Computed values

| Compound | System | Method | Remark | Shift of the vacuum level from the unmodified surface (against the potential deep in the slab) [eV] |
|---|---|---|---|---|
| HF-dosed m-HfO$_{2}$($\bar{1}$11), initially clean, at an uptake of 10.7 HF nm⁻² | lateral cell area of 1.31 nm² | HSE06//r2SCAN+rVV10 | a rebuilt layer, which a real surface needn't reach | 0.63 |